* an extra Al atom in amorphous TaN, relaxed from the largest voids, mean over sites: DFT-r2SCAN (remark: not checked against measurements; a learned potential made the glass) solution energy relative to bulk Al 0.55 eV
* amorphous-phase Ga2O3, O atom (bonded to 3 Ga; 2.55 Å from the defect) at interstitial H (charge +1; as a hydroxyl; nearest metals Ga at 2.4 Å, Ga at 2.5 Å, Ga at 2.6 Å, Ga at 2.6 Å and Ga at 2.7 Å): HSE06 on r²SCAN geometries (remark: such values missed their lab check; a learned potential made the glass) ¹⁷O NMR quadrupolar coupling parameter C_Q 7.03 MHz